Task: estimate the HSE06 hybrid DFT result for Zn incorporated on the Ag sublattice in potassium silver fluoride K₃Ag₂F₇ (Ccce, orthorhombic) (substituted fraction x = 1/4) (remark: doubtful: it includes the strain energy of another functional's geometry).
Answer: substitution energy -4.48 eV

Task: estimate the r2SCAN+SOC result for ordered IrIn₀.₂Ga₀.₈ (P4/mmm, tetragonal).
Answer: density of states within about 0.2 eV of the Fermi energy 0.250 states/eV per atom

Task: estimate the r2SCAN meta-GGA result for a neutral Ti vacancy in ordered Hf₀.₅Ti₀.₅Al₂ (F4̄3m, cubic) (48-atom simulation cell, with respect to the elemental phases).
Answer: defect formation enthalpy ΔHf 2.88 eV

Q: What does r2SCAN+rVV10 give for the (110) surface of V8Co (I4/mmm) (12.3 Å film)?
A: The work function φ is 5.02 eV.

Task: estimate the HSE06 hybrid DFT result for a (11-20) film of lanthanum scandium phosphide LaScP₂ (thickness t ≈ 12 Å (ordered-cell indices)).
Answer: work function φ 3.75 eV

Task: estimate the DFT-LDA result for Ga incorporated on the Ta sublattice in hexagonal Ta₂N (P3̄1m, trigonal) (doped with 5.56% gallium).
Answer: density of states within about 0.4 eV of the Fermi energy 0.350 states/eV per atom

Q: What does DFT (PBEsol) give for a neutral In vacancy in Ca₃Mg₃In₂ intermetallic (P6̄2m, hexagonal) (24-atom simulation cell, with respect to the elemental phases)?
A: The defect formation enthalpy ΔHf is 1.32 eV.

Task: estimate the HSE06 hybrid DFT result for the (010) surface of honeycomb layered Na₃SbCo₂O₆ (9.1 Å thick layer).
Answer: ionization potential 5.00 eV

Q: What does r2SCAN meta-GGA give for the (100) surface of V₈Au intermetallic (I4/mmm, tetragonal) (8.9 Å thick layer) (remark: doubtful)?
A: The surface energy σ is 2.44 J/m2.

Q: What does HSE06 hybrid DFT give for Zn₆S₃Se₂Te (Cm, monoclinic)?
A: The lattice constant a is 14.76 angstrom, the b lattice parameter is 3.988 angstrom and the lattice constant c is 9.499 angstrom.

Task: estimate the r2SCAN+rVV10 result for the (010) surface of LiLa2ReO6 (P21/c) (8.5 Å film) (remark: doubtful: differences from other cells or methods may come from unequal k-meshes, smearings or other settings).
Answer: max. atomic spin moment ms 1.050 μ_B

Q: What does DFT (PBEsol) give for Ga substituting for Al in FeAlGe (P42/mmc) (25% Ga)?
A: The density of states within about 0.4 eV of the Fermi energy is 0.671 states/eV per atom.